DFT results

At the detailed balance with unit sticking on r²SCAN+rVV10//rev-vdW-DF2 level, the CH3C(CH2)OH/Pt(111) adsorption system (remark: the same calculation in rev-vdW-DF2 missed its lab check on binding energies) shows a log10 of the desorption rate constant in s⁻¹ (200 °C) of -0.9, a log10 of the desorption rate constant in s⁻¹ (300 °C) of 2.4 and a log10 of the desorption rate constant in s⁻¹ (400 °C) of 4.6.

According to rev-vdW-DF2, an ordered monolayer of the amine C4H11N (R-NH2 → RNH2*, R = butyl) on pristine RuAl(110) (remark: this kind of calculation missed its lab check; r2SCAN+rVV10's magnetism here may be an artefact) has a packing density with the lowest energy per molecule (out of 3.19, 3.99 and 5.32) of 3.19 molecules/nm².

According to r²SCAN+rVV10, iridium (111) surface, bare before adsorption, with 11.8 × 10¹⁴ H atoms/cm² adsorbed (A = 0.76 nm² per surface cell) (remark: this method missed its lab check on level shifts) has a work function of 5.56 eV and a change in work function from the unmodified surface of -0.09 eV.

According to DD-PBE0 on HSE06 geometries, Cu_Ge in Ge-I (at the measured lattice, charge -1, spin 1, about C3v symmetry, nucleus: Cu with 4 Ge at 2.31 to 2.35 Å, part of the defect and with the most spin) (remark: the ground state is unsure; probably depends on the cell's size; sensitive to the k-mesh) has a net spin on the atom (in its Voronoi cell) of 0.246 electrons.

At the rev-vdW-DF2 level, SiH3Cl on Si-terminated NbSi2(10-12) with a preadsorbed CH3 density of 7.8 × 10¹⁴ cm⁻² (lateral cell area: 1.53 nm²) (remark: the surface itself rearranges; the layer rearranges into a higher form than its reference, and a lower one may exist; may include a further rebuilding of the surface) shows a shortest bond from adsorbate Si to surface Nb of 2.56 Å, a shortest bond from adsorbate Si to surface Si of 2.73 Å, a shortest bond from adsorbate H to surface Nb of 1.86 Å, a longest Si-H bond length within the adsorbate of 1.75 Å and a Si-Cl bond length within the adsorbate of 2.15 Å.

According to DFT-HSE06, the Mg_In-N_O complex in c-In2O3 (charge +2, spin 1, on the In site with 6 O at a mean 2.19 Å, about C1 symmetry, nucleus: In with 5 O at 2.10 to 2.18 Å and 1 N at 2.51 Å, 2.51 Å from the atom with the most spin) (remark: the isotropic part lacks core polarization) has an isotropic ¹¹⁵In hyperfine coupling a of -7.36 MHz and an axial ¹¹⁵In hyperfine coupling b (A∥ = a + 2b) of 6.64 MHz.

At the DFT-r2SCAN level, an In atom (bonded to 5 O; 3.56 Å from the defect) at an O vacancy holding two H (charge 0; as two H on metals; the missing O was bonded to 2 In and 2 Zn; nearest metals In at 2.1 Å, Zn at 2.2 Å, Zn at 2.4 Å, In at 2.8 Å and Zn at 3.0 Å) in amorphous indium-zinc oxide (1:2 In:Zn) (remark: not checked against measurements; a learned potential made the glass; includes a lasting rearrangement of the glass; with the core hole its sign may differ) shows an initial-state In 1s binding-energy shift (relative to its element's mean in the defect-free film) of -0.18 eV and an initial-state In 1s binding-energy shift (relative to the same atom without the defect) of 0.10 eV.

At the HSE06 (relaxed in HSE06) level, oxygen interstitial (O_i) in amorphous In-Ga oxide with In:Ga = 1:5 (electron chemical potential at the CBM, ½O2 as the reservoir) (remark: a learned potential made the glass; not checked against measurements, and a related check on crystals missed) shows a standard deviation over sites of the formation energy (charge -2) of 0.36 eV.